Computed values

According to PBEsol, Ge substituting for Mo in MoP in P3m1 (1 in 18) has a density of states within about 0.4 eV of the Fermi level of 0.423 states/eV per atom.